formula, symmetry, system, theory, remark, calculated band gap [eV], observed
SnPtS4, P3m1, "+1.6% biaxial strain in the (0001) plane, other dimensions held", GW (G₀W₀@LDA), -, 1.21, -
tin lead silicide (SnPbSi), P3m1, -, MS2, -, 0.00, -
tetragonal lead titanium oxide, -, -3.6% equibiaxial strain in (110), r²SCAN, -, 1.91, -
SiGe, Pmna, -3% biaxial strain in the (001) plane, WC, doubtful: the gap is so narrow that the bands may be crossed or inverted, 0.09, "Si0.5Ge0.5 (alloy, amorphous): optical gap 1.45 eV (film, hydrogenated a-Si,Ge:H, about 50 at.% Ge, glow discharge, Tauc plot)"
titanium vanadium molybdenum nitride (Ti2VMoN4), Cm, -, LDA, -, 0.00, -
2H-silicon carbide, -, -0.75% equibiaxial strain in (0001), GFN1-xTB (tight binding), -, 2.60, "unstrained SiC (2H, P63mc): band gap 3.3 eV"
ZrSn3O8, I-42m, -, PBEsol, -, 1.85, -
Sb2AlP3, P-6m2, -, PBE, -, 0.00, -
CaPbAl4Te8, P422, -, revPBE, -, 1.41, -
beta-iron monoboride, -, "under biaxial strain of +1.6% in the (001) plane, other dimensions fixed", LDA, -, 0.00, "unstrained FeB (Pnma): band gap 0 eV (a metal, no gap)"
intermetallic CuGaZn, Pmmm, -, LDA, -, 0.00, -
BeCdSi2P4, I-4, -, HSE06@PBE, -, 2.07, -